Calculated properties

| compound | symmetry | case | method | result |
|---|---|---|---|---|
| NiPb3P4 | I-42m | at p = 4 GPa | PBE | average volume per atom 24.5 Å³/atom |
| Al6N3P2As | P3m1 | - | TPSS | average DOS within approximately ±0.4 eV of the Fermi level 0.057 states/eV per atom |